Computed values

crystal	case	functional	remark	result
perovskite LaAlO3	(110) film at 0% biaxial strain, space group R-3c, pseudocubic axes a ≤ b	PBEsol on r2SCAN+rVV10 geometries	not checked against measurements; its symmetry isn't settled	mean La Born charge Z* parallel to a 4.44 e; mean Born charge of lanthanum in the b direction 4.44 e; avg. La Born effective charge (BEC, cc component) 4.45 e; mean Al Born charge Z* parallel to a 2.91 e; mean Born charge of aluminum in the b direction 2.91 e; avg. Al Born effective charge (BEC, cc component) 2.91 e
perovskite-structured LaLuO₃	(001) film, +1% epitaxial strain, P21/m structure, pseudocubic cell with a ≤ b	PBEsol on r2SCAN+rVV10 geometries	not checked against measurements	mean La Born charge Z* parallel to a 4.30 e; mean Born charge of lanthanum in the b direction 3.79 e; avg. La Born effective charge (BEC, cc component) 4.28 e; mean Lu Born charge Z* parallel to a 3.82 e; mean Born charge of lutetium in the b direction 3.79 e; avg. Lu Born effective charge (BEC, cc component) 3.85 e
perovskite-structured LaScO₃	0% biaxial strain in the (001) film plane, Pnma symmetry, axes of the pseudocubic cell with a ≤ b	PBEsol on r2SCAN+rVV10 geometries	not checked against measurements	mean La Born charge Z* parallel to a 4.31 e; mean Born charge of lanthanum in the b direction 3.97 e; avg. La Born effective charge (BEC, cc component) 4.31 e; mean Sc Born charge Z* parallel to a 4.07 e; mean Born charge of scandium in the b direction 4.04 e; avg. Sc Born effective charge (BEC, cc component) 4.07 e
RP-phase Sr₃Ti₂O₇ co-doped with 1 La at the Sr site and 1 Al at the Ti site per 2 f.u.	lowest arrangement found, stress-free, space group Amm2, the ideal Ruddlesden-Popper cell's axes a ≤ b	PBEsol on r2SCAN+rVV10 geometries	not checked against measurements	mean La Born charge Z* parallel to a 3.91 e; mean Born charge of lanthanum in the b direction 3.91 e; avg. La Born effective charge (BEC, cc component) 4.84 e; mean Sr Born charge Z* parallel to a 2.46 e; mean Born charge of strontium in the b direction 2.46 e; avg. Sr Born effective charge (BEC, cc component) 2.62 e
anatase-phase TiO₂ in which 1 La and 1 Ta replace Ti atoms in a cell of 16 formula units	minimum-energy configuration among those examined, symmetry C2, at zero applied stress, ideal anatase axes ordered a ≤ b	PBEsol on r2SCAN+rVV10 geometries	not checked against measurements	mean La Born charge Z* parallel to a 4.40 e; mean Born charge of lanthanum in the b direction 4.40 e; avg. La Born effective charge (BEC, cc component) 4.93 e; mean O Born charge Z* parallel to a -3.05 e; mean Born charge of oxygen in the b direction -3.05 e; avg. O Born effective charge (BEC, cc component) -2.66 e
La-substituted CaTiO₃ perovskite (2 La replacing Ca, 1 Ca vacancy, 8-f.u. cell)	lowest arrangement found, stress-free, space group Pmm2, pseudocubic axes a ≤ b ≤ c	PBEsol on r2SCAN+rVV10 geometries	not checked against measurements	mean La Born charge Z* parallel to a 3.85 e; mean Born charge of lanthanum in the b direction 3.98 e; avg. La Born effective charge (BEC, cc component) 4.45 e; mean Ca Born charge Z* parallel to a 2.52 e; mean Born charge of calcium in the b direction 2.56 e; avg. Ca Born effective charge (BEC, cc component) 2.54 e